Calculated properties

rutile tin(IV) oxide, iron at the tin position, charge +1, spin 3/2, about D2h symmetry, nucleus: Sn with 6 O at 2.06 to 2.08 Å, 5.74 Å from the atom with the most spin, mean of 8 alike / DFT-HSE06 (remark: the ground state is unsure; the isotropic part lacks core polarization) / smallest-magnitude ¹¹⁹Sn A-tensor principal component -2.94 MHz / intermediate-magnitude principal component of the tin-119 hyperfine interaction -3.13 MHz / A(¹¹⁹Sn) principal value (largest in magnitude) -3.38 MHz